Simulation summary

Q: What does HSE06 ΔSCF on r²SCAN geometries give for amorphous InGaZnO4 (cooled at 3 K/ps) (defect-free, quenched sample 2) (remark: such values missed their lab check; a learned potential made the glass)?
A: The change in the site-averaged binding-energy spacing ΔE_B(O 1s − In 3d) on going from crystalline In2O3 to the sample is 0.14 eV, the Δ[E_B(O 1s) − E_B(Ga 2p)] (mean binding energies, relative to crystalline β-Ga2O3) is -0.28 eV and the change in the site-averaged binding-energy spacing ΔE_B(O 1s − Zn 2p) on going from crystalline ZnO to the sample is -0.39 eV.

Task: estimate the transition-state theory on HSE06-D3(BJ)//r²SCAN+rVV10 result for the reaction OH* + toluidine → C7H8N* + H2O (toluidine = p-toluidine) on methylated amorphous SiO2 (a model of SiOCH), with 2.8 Si-CH3 and 1.4 OH per nm² (1.45 nm² cell, gas at 10 Pa) (remark: r2SCAN+rVV10 missed its lab check on sticking probabilities; one patch of a glass that a learned potential made; the slab may have a lower form).
Answer: log10 of the net rate per site in s⁻¹ at 150 °C, ignoring competing reactions -12.1, log10 of the net rate per site in s⁻¹ at 250 °C, ignoring competing reactions -10.2, log10 of the net rate per site in s⁻¹ at 350 °C, ignoring competing reactions -8.9 and log10 of the net rate per site in s⁻¹ at 450 °C, ignoring competing reactions -8.0